We ran linear response in PBEsol on LaPdIn2 (Cmcm) and found that its electron-phonon coupling strength is 0.77.
We ran linear response in PBEsol on LiLu2S3 (Immm) and found that its electron-phonon coupling strength is 0.32.
We ran linear response in PBEsol on Th4C3N (Pm-3m) and found that its electron-phonon coupling strength is 0.69.
When ThCuTl (P63mc) is calculated with linear response in PBEsol, the electron-phonon coupling strength is 0.30.
When Mg2RhH6 (Fm-3m) is calculated with linear response in PBEsol, the electron-phonon coupling strength is 1.26.
We ran linear response in PBEsol on Ti2MoPdCd (I4mm) and found that its electron-phonon coupling strength is 0.32.
We ran linear response in PBEsol on Cu2ScS4 (P-3m1) and found that its electron-phonon coupling strength is 0.18.
We ran linear response in PBEsol on Ra3Ba (Pm-3m) and found that its electron-phonon coupling strength is 0.31.
When LiSr2PdH6 (P4/mmm) is calculated with linear response in r2SCAN, the electron-phonon coupling strength is 0.73.
We ran linear response in PBEsol on LiRhBeAl (F-43m) and found that its electron-phonon coupling strength is 0.50.
We ran linear response in PBEsol on MoSi2-type Ti2Pd (I4/mmm) and found that its electron-phonon coupling strength is 0.29.
We ran linear response in PBEsol on LaScS2 (R-3m) and found that its electron-phonon coupling strength is 0.35.